DFT results

InGaSSe, two-dimensional crystal, biaxial strain ε∥ = +1.5% by PBEsol -> theoretical lowest direct band-gap energy E_dir 1.360 eV
HfZrVN₃ [#156] by PBE+D3(BJ) (remark: doubtful) -> N(E) within ~0.2 eV of EF 0.509 states/eV per atom